DFT results

AuRaSF (space group P4/nmm) was studied in SCAN, where its enthalpy of formation equals -2.01 eV atom⁻¹.

Within r2SCAN, TiZrGeS₆ (space group P3m1) (remark: doubtful: it includes the strain energy of another functional's geometry) is found to have an enthalpy of formation of -1.19 eV atom⁻¹.

Within LDA, Ti5Ta (space group P-62m) is found to have an enthalpy of formation of 0.06 eV atom⁻¹.

Within PET-OMat-S (machine-learned potential), PbGe4S2Se3 (space group R3m) is found to have an enthalpy of formation of -0.27 eV atom⁻¹.

CuTaHf₂ (space group P4/mmm) was studied in PBEsol, where its enthalpy of formation equals -0.01 eV atom⁻¹.

InSr₂KBr₆ (space group R3) was studied in PBEsol, where its enthalpy of formation equals -1.86 eV atom⁻¹.

Ta₂Cr₂C₃ (space group C2/m) was studied in r²SCAN-L (remark: doubtful: it includes the strain energy of another functional's geometry), where its enthalpy of formation equals -0.42 eV atom⁻¹.

Cs2TiBr4Cl2 (space group I4/mmm) was studied in optB88-vdW, where its enthalpy of formation equals -2.01 eV atom⁻¹.